Simulation summary

crystal; symmetry; case; theory; remark; result
(11-20)-oriented La3P2S surface; #164; 8.4 Å film; PBEsol; -; average DOS within approximately ±0.2 eV of the Fermi level 0.437 states/eV per atom
TaPd; #129; -; MGGAC; -; "average DOS within approximately ±0.2 eV of the Fermi level 0.504 states/eV per atom; mean Fermi velocity ⟨vF⟩ 5.008 10⁵ m/s"
(11-20)-oriented RuCo3 surface; #187; 3.8 Å film; r²SCAN; -; "average DOS within approximately ±0.2 eV of the Fermi level 1.077 states/eV per atom; spin polarization around the Fermi energy -36.54 %; maximum local spin moment 2.038 μ_B"
IrPd2Zn5; I4/mmm; (100) surface, 5.8 Å film; r²SCAN+D3(BJ); doubtful; average DOS within approximately ±0.2 eV of the Fermi level 0.336 states/eV per atom
ScMo5; Cmmm; (100) surface, 11.1 Å film; r²SCAN; -; average DOS within approximately ±0.2 eV of the Fermi level 0.774 states/eV per atom
CaAg2Sn; #59; -; v2-sregTM; -; average DOS within approximately ±0.2 eV of the Fermi level 0.223 states/eV per atom
YZr3; P63/mmc; (0001) surface, 7.8 Å film; PBEsol; -; average DOS within approximately ±0.2 eV of the Fermi level 1.745 states/eV per atom
(11-20)-oriented PtPd2Au surface; #12; 6.9 Å film; r²SCAN; -; average DOS within approximately ±0.2 eV of the Fermi level 1.333 states/eV per atom
CaSc2In3; P4/mmm; -; HSE06; -; average DOS within approximately ±0.2 eV of the Fermi level 0.508 states/eV per atom
TaNiP; Pnma; (100) surface, 12.1 Å film; HISS; -; average DOS within approximately ±0.2 eV of the Fermi level 0.376 states/eV per atom
(100)-oriented Th2Pd2In surface; #127; 7.8 Å film; PBEsol; -; average DOS within approximately ±0.2 eV of the Fermi level 0.830 states/eV per atom
(11-20)-oriented ZrNb2MoN4 surface; #156; 6.0 Å film; LDA; -; average DOS within approximately ±0.2 eV of the Fermi level 0.602 states/eV per atom
TaAs2; I4/mmm; -; r²SCAN; -; "average DOS within approximately ±0.2 eV of the Fermi level 0.427 states/eV per atom; mean Fermi velocity ⟨vF⟩ 9.284 10⁵ m/s"
TiNb2Mo6; #2; -; HISS; -; average DOS within approximately ±0.2 eV of the Fermi level 0.472 states/eV per atom
(110)-oriented MnP-type PdSi surface; #62; 8.7 Å film; r²SCAN; -; average DOS within approximately ±0.2 eV of the Fermi level 0.286 states/eV per atom
PtZnIn; -; (110)-oriented film, about 11 Å thick, with Al for the outermost In; r²SCAN; -; average DOS within approximately ±0.2 eV of the Fermi level 0.441 states/eV per atom